gaseous Zr(OMe)3(OSiMe3) (name: trimethoxo(trimethylsiloxo)zirconium) was studied in r2SCAN-D4//ωB97X-D3(BJ) (remark: not checked against measurements; the ion is at best metastable), where its electron affinity E(optimized neutral) − E(optimized anion) equals -0.23 eV and its vertical detachment energy of the anion equals 1.02 eV.
Within ωB97M-V//ωB97X-D3(BJ), gaseous Fe(acac) (name: (acetylacetonato)iron) (remark: a ground state's spin is unsure) is found to have an electron affinity E(optimized neutral) − E(optimized anion) of 0.65 eV.
Within PBE0-D3(BJ)//ωB97X-D3(BJ), gaseous MoCl3(NCMe)2 (name: bis(acetonitrile)trichloromolybdenum) (remark: not checked against measurements; a ground state's spin is unsure; the ion may have a lower form) is found to have an AEA to a weakly bound anionic complex of fragments of 1.70 eV.
gaseous MnCp(CO)2(NCMe) (name: (acetonitrile)dicarbonyl(cyclopentadienyl)manganese) was studied in B2GP-PLYP-D3(BJ)//ωB97X-D3(BJ) (remark: not checked against measurements; the double hybrid and the other functionals disagree; the ion may have a lower form; spin-contaminated), where its AEA to a weakly bound anionic complex of fragments equals -0.57 eV.